Simulation summary

aqueous [La(C4H5O6)(H2O)8]²⁺, tricapped trigonal prismatic, singlet, ligand bound by 1 carboxyl O, protonated at alcohol O ×2 and carboxyl O; ligand, in any protonation state: L-tartrate / ωB97M-V/SMD//B3LYP-D4 with 12 explicit outer waters / total IAO charge on the outer water molecules: 0.39 e
bare InP(110), Cl atom (bonded to P and In of the surface) of reacted ClF3 (split into Cl (on In and P), 2 × F (on In) and F (on P)), coverage 0.68 per nm² / r2SCAN on r2SCAN+rVV10 geometries (remark: other products may be lower) / ground-state QTAIM charge of Cl: -0.55 e / Q_Bader of Cl (final state, incl. core-hole charge): 0.05 e / adsorbate Bader electron gain in the core-hole state (overstates charge transfer): 0.37
cubic BAs in F-43m, interstitial Sb, in the lowest form on its migration path / DFT-PBEsol (remark: not checked against measurements) / minimum principal component of the elastic dipole tensor, charge state +1, Fermi level at the valence band maximum (positive for expansion): 25.0 eV / intermediate principal value of the force dipole tensor (elastic dipole, positive for dilation of the crystal) in the +1 charge state, EF at the valence band top: 29.6 eV / largest elastic dipole eigenvalue at charge +1, Fermi energy at the valence-band maximum (positive if the lattice expands): 46.7 eV
non-crystalline In–Ga–Zn oxide with [In]:[Ga]:[Zn] = 1:4:1, Ga atom (bonded to 4 O; 2.73 Å from the defect) at interstitial H (charge -1; as a hydroxyl; nearest metals In at 2.4 Å, Ga at 2.5 Å, Ga at 2.7 Å, In at 2.8 Å and In at 2.8 Å) / DFT (r2SCAN) (remark: such values missed their lab check; a learned potential made the glass; metals trap two of the electrons, and in HSE06 such forms are almost never as stable as charge +1; includes a lasting rearrangement of the glass) / NQCC C_Q for Ga-71: -8.4 MHz / EFG tensor asymmetry: 0.42
a shorted capacitor of polar (Pca21) Hf0.5Zr0.5O2 (111) between Pt(111) electrodes, 6 cation planes thick, ordered alloy, fcc Pt strained to fit the film, abrupt single-domain model, polarization counted from cubic fluorite, with La in place of all the outermost cations and 1/2 O removed for each outermost cation at its top interface, polarized away from the top interface / PBEsol on r2SCAN+rVV10 geometries (remark: the same calculation in HSE06 missed its lab check) / electron SBH at the interface on the tail side of the polarization vector: 3.01 eV / electron barrier Φe at the interface with positive bound polarization charge: 2.04 eV / hole barrier Φh at the interface with negative bound polarization charge: 0.91 eV / hole barrier height for polarization directed toward the interface: 1.89 eV
H2O on Ru(0001) in the presence of preadsorbed acac (2.5 ligands/nm²), 1.59 nm² cell, acac: acetylacetonate / RPBE//rev-vdW-DF2 (remark: the same calculation in rev-vdW-DF2 missed its lab check on clean surfaces) / E_ads (negative if bound): -0.37 eV
reaction OH* → H* + O* on Ru/Si-terminated CsCl-type RuSi(110) precovered with 13.4 O per nm², 0.97 nm² cell / harmonic transition-state theory on rev-vdW-DF2 (remark: this method missed its lab check on clean surfaces' barriers; the surface itself rearranges; the layer rearranges into a lower form than its reference; the layer has a lower arrangement that the search missed; the barrier may be too high, as the path starts above the reactants' lowest state; counts from the reactant's rearranged layer; the top may be too high, as its layer is in a higher form than the reactant's; may include a further rebuilding of the surface) / log10 of the forward rate constant in s⁻¹ at 200 °C: -6.0 / log10 of the forward rate constant in s⁻¹ at 300 °C: -2.8 / log10 of the forward rate constant in s⁻¹ at 400 °C: -0.6
non-crystalline In–Ga–Zn oxide with [In]:[Ga]:[Zn] = 3:2:1, O atom (bonded to 2 In and 2 Ga; 2.64 Å from the defect) at an O vacancy holding one H (charge +1; as H on metal; the missing O was bonded to 1 In, 1 Ga and 1 Zn; nearest metals Ga at 1.8 Å, Zn at 1.9 Å, In at 2.3 Å, Ga at 3.2 Å and Ga at 3.5 Å) / DFT (r2SCAN) (remark: such values missed their lab check; a learned potential made the glass) / ¹⁷O quadrupole coupling C_Q (eQV_zz/h): 4.35 MHz / EFG tensor asymmetry: 0.46